We ran r²SCAN+rVV10 on Fd-3m PrPt2(110) on Fm-3m Pd(110), fit 3 and found that its work of separation is 4.16 J/m², its shortest distance across is 2.72 Å and its contact potential is -1.28 eV.

We ran r²SCAN+rVV10 on P21/c LaTaO4(001) on Pnma NaMgF3(001) and found that its work of separation is 1.00 J/m², its shortest distance across is 2.21 Å and its interface dipole is -0.200 eV.

We ran HSE06 with spin–orbit coupling on the junction between AlP1−xSbx (x = 0.125) and Ge grown on Ge(110) and found that its hole barrier from the first layer into the second is -1.21 eV, its computed first layer's gap is 1.68 eV and its computed second layer's gap is 0.716 eV.

We ran r²SCAN+rVV10 with HSE06 band edges on HoNiSb (110) (F-43m) on top of CuGaSe2 (110) (I-42d) (remark: 4f levels left out) and found that its valence offset (film less substrate) is 0.539 eV and its conduction offset (film less substrate) is -0.411 eV.

When P63/mmc Ta3AlC2(0001) on P-3m1 PtSe2(0001), fit 2 is calculated with r²SCAN+rVV10, the work of separation is 2.37 J/m², the shortest distance across is 2.54 Å and the contact potential is 0.138 eV.

When SiGe (100) contacted by Ru is calculated with r2SCAN, the interface energy is -0.163 J/m².

We ran r²SCAN+rVV10 with HSE06 band edges on R3m RbIO3(11-20) on F-43m GaAs(110) and found that its valence offset (film less substrate) is -2.25 eV and its conduction offset (film less substrate) is 0.0360 eV.

When F-43m ZnS(111)B on P63/m Si3N4(0001), fit 2 is calculated with r²SCAN+rVV10, the work of separation is 2.00 J/m², the shortest distance across is 1.98 Å and the interface dipole is -0.153 eV.